DFT results

* He + Li system (two neutral atoms in free space), lowest-energy electronic solution found, classical scattering integral over the repulsive part of the pair potential, energy as E_CM: scalar-relativistic Hartree-Fock (remark: not checked against measurements) σ_m at 100 eV 0.472 Å², σ_m at 300 eV 0.139 Å², σ_m at 1000 eV 0.0292 Å²
* TiO2 in the rutile structure with Al on 1 of the Ti sites and F on 1 of the O sites in 8 formula units, film orientation: (001), biaxial strain: 0%, space group: Cm, configuration: lowest in energy found, axes: ideal rutile cell with a ≤ b: PBEsol (remark: the same calculation in PBEsol on the r2SCAN+rVV10 structure missed its lab check) a-axis high-frequency permittivity ε_∞ 6.25, ion-clamped dielectric constant along b 6.25, cc component of the high-frequency dielectric tensor ε_∞ 7.35
* InGaZnO4 in a low-density amorphous state at 5.53 g/cm³, In atom (bonded to 6 O; to 5 O without the defect; 2.63 Å from the defect) at interstitial H (charge +1; as a hydroxyl; nearest metals In at 2.6 Å, Zn at 2.7 Å, In at 2.8 Å, Ga at 3.0 Å and In at 3.1 Å): r2SCAN (remark: not checked against measurements; a learned potential made the glass; without the cell's charged background, about 0.2 eV higher per unit of positive charge; with the core hole its sign may differ) initial-state In 1s core-level binding energy shift relative to the In average in the defect-free film -0.18 eV, initial-state ΔBE(In 1s) vs. the same atom without the defect 0.12 eV
* H-terminated Ge(100)-(2×1) (one H per dimer atom), etch step (*Ge)2(*GeH)GeH + HF(g) → (*Ge)2GeHF + *GeH2 (HF breaking the Ge-Ge dimer bond), periodic slab with a lateral area of 1.28 nm²: transition-state theory on RPBE//r2SCAN+rVV10 (remark: r2SCAN+rVV10 missed its lab check on barriers) log base 10 of the number of barrier crossings per second per open site from the gas at 25 °C and 1 Torr -18.7, log base 10 of the number of barrier crossings per second per open site from the gas at 250 °C and 1 Torr -9.2, log base 10 of the number of barrier crossings per second per open site from the gas at 600 °C and 1 Torr -4.0
* loss of one I atom from adsorbed AlI2 to the Mo(321) surface, leaving AlI* and I*: harmonic transition-state theory on RPBE//rev-vdW-DF2 (remark: a bond is so stretched that an adsorbate may be little more than its pieces; no saddle, as the path falls straight to the products) log10 k_fwd (s⁻¹) at 200 °C 11.8, log10 k_fwd (s⁻¹) at 300 °C 11.8, log10 k_fwd (s⁻¹) at 400 °C 11.8
* amorphous SiO2 with 4.1 OH/nm², band of the O-H stretch of OH bonded to Si (2 modes per cell), lateral cell size 1.5 nm²: PBEsol (remark: not checked against measurements; one small patch, and a learned potential made the glass; rough, from few k-points) per-cell infrared absorption intensity summed over x and y in the surface plane 150 km/mol
* amorphous In-Ga-Zn oxide (In:Ga:Zn = 1:1:4), O atom (neighbours Ga at 1.94 Å (which has 4 O), Zn at 2.00 Å (4 O), Zn at 2.03 Å (4 O), Zn at 2.09 Å (4 O); 2.73 Å from the defect) at an O vacancy (charge +1; the missing O was bonded to 1 In, 1 Ga and 2 Zn; nearest metals Ga at 1.8 Å, Zn at 2.2 Å, In at 2.5 Å, Zn at 2.6 Å and Zn at 3.2 Å): HSE06 on r2SCAN geometries (remark: a learned potential made the glass; this form is never the stable one in HSE06) N_s↑ − N_s↓ in the atom's PAW sphere 0.007 electrons, p spin population ρ_p inside the atom's PAW sphere 0.061 electrons
* 2H-molybdenum diselenide, arsenic interstitial: DD-RSH-CAM (remark: a lower state may be missing; a further charge may be stable; this method missed its lab check) lowest stable charge state -1 e
* non-crystalline Ga-Zn oxide of metal composition Ga:Zn = 2:1, Ga atom (bonded to 4 O; 3.94 Å from the defect) at interstitial H (charge -1; as a hydroxyl; nearest metals Ga at 2.5 Å, Ga at 2.5 Å, Zn at 2.6 Å, Zn at 2.7 Å and Ga at 3.1 Å): r2SCAN (remark: not checked against measurements; a learned potential made the glass; metals trap two of the electrons, and in HSE06 such forms are almost never as stable as charge +1; includes a lasting rearrangement of the glass; without the cell's charged background, about 0.2 eV higher per unit of positive charge; with the core hole its sign may differ) initial-state Ga 1s core-level binding energy shift relative to the Ga average in the defect-free film -0.24 eV, initial-state ΔBE(Ga 1s) vs. the same atom without the defect -0.09 eV
* hydrogenated amorphous SiCN with 39 atomic percent hydrogen (simulated as Si36N22C28H54), reaction Si-CH3 + HBr → Si-Br + CH4 of one molecule with one Si-CH3 bond, 1.87 Å bond selected for a low-energy activated complex, first shell of 1 N and 3 C for the attacked Si, 3 H and 1 Si for the leaving C, Si–C–neighbor angles 111°, 111°, 112°: r2SCAN+rVV10 (remark: barely checked against measurements; the glass is a bond-switching model; probably about 0.2 eV too low, to judge by coupled cluster on molecules; the highest of 2 saddles; a higher saddle may lie on the way) reaction barrier measured from the free molecule and the empty glass 0.42 eV, activation energy relative to the molecule's lowest-energy state next to the bond 0.68 eV
* interstitially incorporated C close to where the SiO2 film meets the 4H-SiC(11-20) substrate, within the a-SiO2 film, 0.9 Å away from interface no. 1, (1 C, 2 Si)-coordinated at net charge +2, (1 C, 2 Si)-coordinated at net charge -2: HISS (remark: one site in one model; includes a wider rearrangement of the stack; the defect moves or rebonds away from this site; the same calculation in HSE06 missed its lab check) U_eff = E(q+1) + E(q−1) − 2E(q) at q = 0 1.30 eV
* the aqueous cleavage of the Sn-O bond of Sn(OH)3-OIn(OH)2(H2O) (a cluster model of an oxide of In, Ga, Zn or Sn, such as IGZO or ITO) by HF2⁻, 3 further explicit waters, etchant at 1 mol/L, a path on which the metal first binds the new group: r2SCAN-D4/SMD//B3LYP-D4 (remark: this method missed its lab check; the metal has fewer neighbors than in many solids, so may react far more easily than its film; the metal may hold too few waters; ωB97M-V's barriers on metals are below measured ones; forms with a further bridge, which can be much lower, were left out) overall free-energy barrier ΔG‡ (25 °C, largest climb from the reactants or any earlier minimum) 55.2 kJ mol⁻¹, common logarithm of the transition-state theory (TST) rate per bond per second in 1 molar etchant at 25 °C 3.1
* the gas-phase dissociative electron attachment e⁻ + IrCl2(OH) → IrCl(OH)⁻ + Cl: B2GP-PLYP-D3(BJ)//ωB97X-D3(BJ) (remark: not checked against measurements; a ground state's spin is unsure) thermodynamic energy threshold E_thr at 0 K 0.27 eV
* an O vacancy in amorphous In-Ga-Zn oxide (In:Ga:Zn = 4:1:1), 174-atom sample no. 1, Fermi level at the conduction band minimum, against ½O2: HSE06 (relaxed in HSE06) (remark: a learned potential made the glass; not checked against measurements; corrected for the glass's own relaxation) min. E_f over sites (charge state +2) 1.30 eV
* silicon-I, pair made of a carbon interstitial and zinc on a lattice site, charge -1, spin 1/2, about C2v symmetry, nucleus: Si with 4 Si at 2.37 to 2.46 Å, 3.84 Å from the atom with the most spin, mean of 2 alike: HSE06 (remark: a lower, rearranged state exists; the isotropic part lacks core polarization) smallest-magnitude principal value of the ²⁹Si hyperfine tensor 6.40 MHz, median-magnitude eigenvalue of A(²⁹Si) 6.47 MHz, ²⁹Si principal hyperfine coupling constant of largest magnitude 6.57 MHz
* CO on clean InP(110), undissociated, 0.68 molecules/nm²: r2SCAN+rVV10 Bader charge on the adsorbate (net, positive for electron loss) 0.00 e, VL shift upon adsorption -0.17 eV
* fluorinated ZnO(10-10) in the wurtzite structure, 11.9×10¹⁴ F/cm², ligand transfer F* + Sn(acac)2 → acac* + SnF(acac), which hands acac to a top Zn atom (originally bonded to 4 F and 1 O), lateral cell area of 1.34 nm²: HSE06-D3(BJ)//r2SCAN+rVV10 (remark: r2SCAN+rVV10 missed its lab check on barriers; a higher saddle may lie on the way; a lower path may exist; the barrier may be largely the molecule's release from another site; the product has a lower form; the saddle may be that of another motion; the surface is metastable, as it has a lower form) overall barrier including desorption (largest rise from any state to a later one) 1.78 eV
* wurtzite GaN (P63mc), Mg on Ga's site, charge -1, no free-carrier scattering, 1e20 defects/cm³: r2SCAN + T-matrix and Boltzmann transport (remark: this method missed its lab check on dopants that give free carriers; the defect's scattering is probably a little low) average phonon-defect scattering rate at 1 THz 0.036 ns⁻¹, average phonon-defect scattering rate at 1.5 THz 0.17 ns⁻¹, average phonon-defect scattering rate at 2 THz 0.52 ns⁻¹, average phonon-defect scattering rate at 3 THz 2.5 ns⁻¹, average phonon-defect scattering rate at 4 THz 7.9 ns⁻¹, average phonon-defect scattering rate at 6 THz 35 ns⁻¹
* amorphous mixed oxide of indium, gallium and zinc in the atomic proportions 1:3:2, Zn atom (neighbours O at 1.94, 1.95, 1.95 and 2.06 Å; nearest metal Ga at 3.10 Å; 2.58 Å from the defect) at interstitial H (charge +1; as a hydroxyl; nearest metals Zn at 2.5 Å, In at 2.5 Å, Ga at 2.5 Å, Zn at 2.6 Å and In at 2.7 Å): LAK on r2SCAN geometries (remark: such values missed their lab check; a learned potential made the glass) C_Q(⁶⁷Zn) 18.9 MHz, electric field gradient asymmetry parameter 0.35
* 1T-HfS2 (P-3m1), Y on Hf's site: DD-RSH-CAM + a hydrogenic model with r2SCAN's band mass (remark: this method missed its lab check) (0/1-) CTL above the VBM 0.03 eV, (0/1-) CTL below the CBM 2.02 eV
* bare, unpassivated (100) TiN, surface N atom (bonded to 5 Ti, and to Si of the adsorbate; level with the adsorbate-free surface's top heavy atom) beside intact adsorbed Si2H6, adsorption density 0.86 nm⁻²: PBEsol ΔSCF on r2SCAN+rVV10 geometries (remark: its lab check passed, but had no case like this) N 1s core-electron binding energy (CEBE) from E_F on a scale anchored to one measured line 397.65 eV, N 1s relative binding energy (substrate line set to zero) 0.22 eV
* hydroxylated monoclinic ZrO2(001), with 7.5 bridging OH per nm², etch step *Zr + *OH + HF(g) → *Zr-F + H2O(g) (HF turning OH into H2O), 1.07 nm² cell: rev-vdW-DF2//r2SCAN+rVV10 (remark: not checked against measurements; other bonds change too) reaction energy from the separated reactants to the separated products, at the best site found -0.46 eV
* one N atom replacing one O atom in amorphous In-Zn oxide (In:Zn atomic ratio 1:2), at an O site originally bonded to Zn at 1.93 Å, Zn at 2.07 Å, Zn at 2.07 Å, Zn at 2.15 Å, Zn at 2.16 Å, Fermi level at the conduction band minimum, against ½N2 and ½O2: r2SCAN (remark: a learned potential made the glass; not checked against measurements, and a related check on crystals missed; one site in one model) defect formation energy E^f[X^q] for q = +1 4.90 eV, defect formation energy E^f[X^q] for q = -1 3.86 eV
* clean W(110) surface, reaction Hf(NMe2)4 → Hf(NMe2)3* + NMe2* (Hf(NMe2)4 = tetrakis(dimethylamido)hafnium) at a full inhibitor layer of (diethylamino)trimethylsilane (bound by SiMe3(NEt2) → SiC7H18N* + ½ H2; 2.0 per nm²), lateral cell area: 1.48 nm²: optB88-vdW//r2SCAN+rVV10 (remark: not checked against measurements; an unconfirmed saddle; its electronic state is in doubt; other bonds change too; the inhibitors move aside, over an unknown barrier) E_TS − E_IS, with the adsorbed state as initial state (IS) 2.27 eV